DFT results

MoSSe in P63mc, biaxial ε∥ = +1.6%, (0001) plane by GFN1-xTB (tight binding) (remark: doubtful: it relaxed to a cell whose proportions differ from the given one's by over 8%) => energy difference ΔE with respect to the unstrained lattice 5.035 meV per atom, mean in-plane normal stress in the tension-positive convention 2.574 GPa
BaSrTi2O6 in Cm, +1% biaxial strain in the (001) plane by MACE-MPA-0+D3(BJ) (machine-learned potential) => energy difference ΔE with respect to the unstrained lattice 1.187 meV per atom, mean in-plane normal stress in the tension-positive convention 1.639 GPa
C15 Au2Pb, (001) biaxial strain, ε∥ = +1.6%, ε⊥ = 0 by EAM (force field) => energy difference ΔE with respect to the unstrained lattice 7.197 meV per atom, mean in-plane normal stress in the tension-positive convention 3.270 GPa
ScNb3 in P2/m, under uniaxial strain of -2% in the [100] direction by GGA-PBE (remark: doubtful) => energy difference ΔE with respect to the unstrained lattice 1.649 meV per atom